compound  space group  system  theory  remark  ¹⁷O principal hyperfine coupling constant (smallest in magnitude) [MHz]  intermediate-magnitude principal value of the ¹⁷O hyperfine tensor [MHz]  ¹⁷O HFC principal value A$_{ii}$ (greatest in magnitude) [MHz]  core-polarisation term of the isotropic ¹⁷O HFCC [MHz]
HfZrO4  Pc  Si on Hf's site next to interstitial H, polar orthorhombic phase, Hf and Zr in alternate (001) planes, charge 0, spin 1/2, about C1 symmetry, nucleus: O with 1 H at 1.00 Å, 2 Zr at 2.17 to 2.29 Å and 1 Hf at 2.22 Å, 2.81 Å from the atom with the most spin  DFT-HSE06  this charge is never the stable one  -49.8  -49.8  -95.7  12.0